First-principles data

[DFT-r2SCAN] Ti4NbRu5 in P4/mmm, No. 123: shear elastic modulus = 108 GPa, Young's modulus of elasticity = 282 GPa, Poisson's ratio ν = 0.30, theoretical density = 8.94 g cm⁻³, K = 235 GPa, universal anisotropy = 0.19
[DFT-r2SCAN] Ba3Pd7Cu2 in R-3m: shear elastic modulus = 32.5 GPa, Young's modulus of elasticity = 87.2 GPa, Poisson's ratio ν = 0.34, theoretical density = 8.97 g cm⁻³, K = 90.3 GPa, universal anisotropy = 0.41
[r2SCAN + spin-orbit coupling] Sr2TeS in R-3m, No. 166: hole-band spin splitting = 0.00 meV, α (VB spin splitting) = 0.00 eV Å, CB spin splitting = 0.00 meV, spin-splitting parameter α of the conduction band = 0.00 eV Å
[DFT-r2SCAN] La2Rh3ZnP4 in P-4m2: reflectivity (450 nm) = 40 %, reflectivity (550 nm) = 39 %, reflectivity (633 nm) = 43 %, reflectivity (650 nm) = 43 %
[r2SCAN+rVV10] Ba2Bi2O2Te3 in C2/m, No. 12: shear elastic modulus = 21.4 GPa, Young's modulus of elasticity = 53.6 GPa, Poisson's ratio ν = 0.26, theoretical density = 6.82 g cm⁻³, K = 35.7 GPa, universal anisotropy = 0.44
[DFT-r2SCAN] Na2Cu2TeO6 in C2/m, No. 12: elastic stiffness C44 = 29.9 GPa, elastic stiffness C55 = 36.8 GPa, elastic stiffness C66 = 57.0 GPa, elastic stiffness C15 = 6.3 GPa, elastic stiffness C25 = 11.4 GPa, elastic stiffness C35 = -3.9 GPa
[DFT-r2SCAN] NiSnAs in P21/c, No. 14: mean Bader effective charge Q_B of Ni = -0.21 e, mean Bader effective charge Q_B of Sn = 0.57 e, mean Bader effective charge Q_B of As = -0.36 e
[r2SCAN+U shifted to the HSE06 gap] Li2MnRuO6 in C2, No. 5: n_∞ = 2.75, electronic contribution to the dielectric constant = 7.55, real refractive index (589 nm) = 2.54, birefringence Δn at long wavelengths = 0.631, birefringence value (Δn) at λ = 589 nm = 0.964, photon energy at which the direct absorption coefficient reaches 1 μm⁻¹ = 1.60 eV
[DFT-r2SCAN] FeCuSb2 in P-3m1, No. 164: mean Fe Bader volume = 12.9 Å³, mean Cu Bader volume = 14.0 Å³, mean Sb Bader volume = 25.2 Å³
[DFT-r2SCAN] Mg2SnNb2O8 in C2/c, No. 15: mean Mg Bader volume = 4.7 Å³, mean Sn Bader volume = 18.5 Å³, mean Nb Bader volume = 9.5 Å³, mean O Bader volume = 14.4 Å³
[DFT-r2SCAN] YRuGa4 in Pmma, No. 51: Ru–Ga nearest-neighbor distance = 2.36 Å, Y–Ru nearest-neighbor distance = 2.93 Å
[DFT-r2SCAN] Ta5AlSi2 in I4/mcm, No. 140: shortest Si–Si bond length = 2.41 Å, Ta–Si nearest-neighbor distance = 2.59 Å, Ta–Al nearest-neighbor distance = 2.75 Å
[DFT-HSE06] CsPb2NpCl8 in P-1, No. 2: theoretical smallest direct gap = 2.87 eV
[DFT-r2SCAN] Y2FePdC in P4/mmm: Fe–C nearest-neighbor distance = 1.85 Å, Y–C nearest-neighbor distance = 2.48 Å, Y–Pd nearest-neighbor distance = 3.09 Å
[r2SCAN+rVV10] BaIn4Se7 in Pmn21, No. 31: electron DOS mass m_de = 0.20 m_e, N_c at 300 K = 2.2e+18 cm^-3, energy separation to the next conduction band = 0.25 eV, hole effective mass m_h* = 1.1 m_e, effective hole mass for density of states calculations = 2.3 m_e, N_v at 300 K = 8.6e+19 cm^-3
[DFT-HSE06] LiCuSn2Cl6 in R3: theoretical VBM–CBM gap = 3.6 eV